Simulation summary

crystal & method & remark & Gibbs free energy change on adsorption (harmonic) at 200 °C and 10 Pa [eV] & Gibbs free energy change on adsorption (harmonic) at 300 °C and 10 Pa [eV] & Gibbs free energy change on adsorption (harmonic) at 400 °C and 10 Pa [eV] \\
\hline
CH$_{3}$C(CH$_{3}$)O* on Ru(0001) & rev-vdW-DF2 & this method missed its lab check on binding energies & 0.28 & 0.56 & 0.84 \\
AlBr$_{2}$Cl* on Al-terminated Al$_{3}$Ta(110) & RPBE//rev-vdW-DF2 & the same calculation in rev-vdW-DF2 missed its lab check on binding energies & -0.13 & 0.13 & 0.40 \\
Al(C2H5)2Cp adsorbed on Al/Sc-terminated Al3Sc(111) & optB88-vdW//rev-vdW-DF2 & the same calculation in rev-vdW-DF2 missed its lab check on binding energies & -0.05 & 0.27 & 0.58 \\
SiH$_{3}$Br adsorbed on the Si-terminated C54 TiSi$_{2}$(111) surface & r2SCAN+rVV10//rev-vdW-DF2 & the same calculation in rev-vdW-DF2 missed its lab check on binding energies; a pose with a barely broken bond is lower; some starts fell apart, so it may be short-lived & 0.80 & 1.01 & 1.23 \\
Al(CH$_{3}$)Cl$_{2}$* on Al-terminated RuAl(100) & RPBE//rev-vdW-DF2 & the same calculation in rev-vdW-DF2 missed its lab check on binding energies & 0.02 & 0.30 & 0.57 \\
MoO$_{2}$Br$_{2}$* on Mo(321) & r2SCAN+rVV10//rev-vdW-DF2 & the same calculation in rev-vdW-DF2 missed its lab check on binding energies; some starts fell apart, so it may be short-lived & -5.73 & -5.44 & -5.15 \\
CH$_{3}$I(ads) on CoSi(100) with Co/Si termination & rev-vdW-DF2 & this method missed its lab check on binding energies & 0.10 & 0.33 & 0.55 \\
CH$_{4}$* on Co(0001) & r2SCAN+rVV10//rev-vdW-DF2 & the same calculation in rev-vdW-DF2 missed its lab check on binding energies & 0.64 & 0.79 & 0.93 \\